Simulation summary

PBEsol run on YPd2B2C (I4/mmm) finished: resistivity from phonons at 300 K (in the basal plane) = 55.48 μΩ cm, resistivity from phonons at 300 K (along c) = 50.20 μΩ cm, electron-phonon coupling constant λ = 1.671, electrons' mean free path at 300 K = 2.691 nm
PBEsol run on Au2Al (C2/m, monoclinic) finished: lowest optical phonon at the zone centre (negative if imaginary) = 56.50 cm⁻¹
rVV10 run on In4TeSe2S (Cm), -1.5% biaxial strain in the (100) plane finished: lowest optical phonon at the zone centre (negative if imaginary) = 37.10 cm⁻¹
DD-r2SCANH run on Ga2Sc2AlN5 (R3m, rhombohedral), at 12 GPa finished: computed smallest direct gap = 2.665 eV
MACE-MPA-0 (machine-learned potential) run on Sb3O4Br (P4/mmm) (remark: without LO-TO splitting) finished: highest zone-center phonon frequency = 490 cm-1
PET-OMAD-S (machine-learned potential) run on Sc3In3YN7 (R3m) finished: elastic constant C44 = 81.24 GPa, Poisson's ratio (Hill average) = 0.266, longitudinal speed of sound in a polycrystal = 6.953 km/s, transverse speed of sound in a polycrystal = 3.927 km/s, elastic Debye temperature = 565.2 K
HSE06 run on GaAlB2P4 (Pm) finished: computed band gap = 1.15 eV
PBEsol run on BaAg2Ge2 (I4/mmm, tetragonal) (remark: without LO-TO splitting) finished: highest zone-center phonon frequency = 195 cm-1